crystal	space group	case	method	remark	formation energy [eV]
ZrTiW₂Si₈	C222	neutral Si vacancy (next to 5 Si, 2 Ti, 2 W and 1 Zr), 24-atom supercell, referenced to the pure elements	MS2	doubtful: it includes the strain energy of another functional's geometry	1.55